Task: estimate the DFT (LDA) result for cubic W3Au [#225] (remark: doubtful: it includes the strain energy of another functional's geometry).
Answer: mixing enthalpy (reference states: W and Au, both in space group Im-3m) 524.0 meV/atom

Q: What does WC give for cubic W5Au3 [#229] (remark: doubtful: it includes the strain energy of another functional's geometry)?
A: The mixing enthalpy (reference states: W and Au, both in space group Im-3m) is 599.4 meV/atom.